Computed values

* CrB-type NiB(110)/tetragonal LaCuOS(102) interface: r2SCAN+rVV10 shortest distance across 1.90 Å, interface dipole 0.805 eV
* Pm-3m FeCo(110) on F-43m ZnSe(110): r2SCAN+rVV10 shortest distance across 2.33 Å, interface dipole 0.827 eV
* hexagonal Pd2Si(0001)/hexagonal GaN(0001)A interface: r2SCAN+rVV10 shortest distance across 1.79 Å, interface dipole 1.25 eV
* α-Pt2Si(100)/cubic SrSe(100) interface: r2SCAN+rVV10 shortest distance across 2.64 Å, interface dipole 2.13 eV
* rutile RuO2(101)/orthorhombic Sr2Sn(101) interface: r2SCAN+rVV10 shortest distance across 2.18 Å, interface dipole 2.41 eV
* CrB-type NiB(010)/cubic SrSe(100) interface: r2SCAN+rVV10 shortest distance across 2.64 Å, interface dipole 1.74 eV
* bcc Nb(111)/cubic HfO2(111) interface: r2SCAN+rVV10 shortest distance across 2.06 Å, interface dipole 0.137 eV
* fcc Au(100)/tetragonal Ba2SnO4(001) interface: r2SCAN+rVV10 shortest distance across 2.65 Å, interface dipole 2.35 eV